[r2SCAN meta-GGA] gallium zinc oxide (amorphous, 1 Ga per 5 Zn), Zn atom (bonded to 3 O; to 4 O without the defect; 2.26 Å from the defect) at interstitial H (charge -1; as a hydroxyl; nearest metals Zn at 2.3 Å, Zn at 2.4 Å, Zn at 2.6 Å, Ga at 2.6 Å and Zn at 2.6 Å) (remark: such values missed their lab check; a learned potential made the glass; metals trap two of the electrons, and in HSE06 such forms are almost never as stable as charge +1; includes a lasting rearrangement of the glass): QCC C_Q for Zn-67 = 17.6 MHz, asymmetry ηQ of the quadrupole coupling tensor = 0.62